When Ba4In2Te2Se5 (P4/mbm) is calculated with r2SCAN meta-GGA, the heat of formation is -1.72 eV/atom.